Computed values

| Compound | Symmetry | Case | Theory | net magnetic moment μ [Bohr magnetons per atom] |
|---|---|---|---|---|
| BaV4O9 | Pmmn | - | r2SCAN | 0.29 |
| Rb2CoF6 | Fm-3m | [001] axis strained uniaxially by -1.2% | r2SCAN | 0.56 |
| Ti2Fe2Ir2SnAl | P-4m2 | - | SCAN+rVV10 | 0.13 |
| MnTe2 | P63mc | - | rev-vdW-DF2 | 0.92 |
| MnCo2Ni8 | C2/m | - | r2SCAN | 1.16 |
| MnCo4Al2In | Pmmm | - | PBEsol | 0.57 |
| MnFe6Co | Pmm2 | - | PBEsol | 2.00 |
| Co5Si6 | Immm | - | HSE06 | 0.31 |
| K2CuC2O6 | Fdd2 | at a pressure of 9 GPa | HISS | 0.09 |
| Y3MnAl3Pb2 | P-62m | - | PBEsol+SOC | 0.18 |
| C14H16Cu2N8S4 | P-1 | - | rVV10 | 0.05 |
| Fe2CoPd3Ni2 | R3m | - | PBEsol | 1.19 |